First-principles data

formula, space group, functional, real part ε1 of the complex permittivity for 633 nm light, Im(ε) at 633 nm
FeCoPt2, P4/mmm, r²SCAN, -1.3, 32
tetragonal TaCuGe2, No. 129, r²SCAN, 9.1, 30
tetragonal SrIrAlSi2, No. 119, r²SCAN, 3.9, 20
CuNi2Se4, Fd-3m, r²SCAN, -1.2, 16
tetragonal tantalum tetratelluride, No. 124, r2SCAN+rVV10, 12, 16
tetragonal Pt12AgSn3, No. 123, r²SCAN, -5.3, 34
monoclinic Y6SbTe5, No. 12, r2SCAN+rVV10, 0.24, 2.6
Na2MgIrO4, P2/m, r²SCAN, 4.9, 0.25
orthorhombic ZrPdSn, No. 62, r²SCAN, 3.7, 19
Sr3Au8, Immm, r²SCAN, -6.6, 9.6
tetragonal Sc5Pd4Au, No. 123, r²SCAN, -4.6, 5.0
orthorhombic NaAg2Br4, No. 74, r2SCAN+rVV10, 1.6, 0.61
Zr2Nb, P4/nmm, r²SCAN, -7.4, 17
tetragonal Mg3Ir5Si2, No. 127, r²SCAN, -1.1, 13
trigonal TiNi2P2, No. 164, r²SCAN, 2.2, 20
cubic WAl, No. 227, r²SCAN, -5.2, 30
tetragonal CaRu2Zn2B, No. 123, r²SCAN, 6.3, 9.3
hexagonal BaPd3Sn2, No. 191, r²SCAN, -5.2, 14
monoclinic Hf4ON, No. 14, r²SCAN, 2.1, 13
tetragonal CuAu5Bi, No. 123, r²SCAN, -13, 14
orthorhombic ZrNb2Ru, No. 71, r²SCAN, -0.42, 34
tetragonal Ca4Pd3Ag, No. 123, r²SCAN, -12, 7.0
tetragonal Mg2Co, No. 140, r²SCAN, 1.0, 19
rhombohedral Au6Zn7, No. 166, r²SCAN, -20, 30